Calculated properties

## HgLiTe2Tl (C2/m)
HSE06 results
calculated band-gap energy: 1.37 eV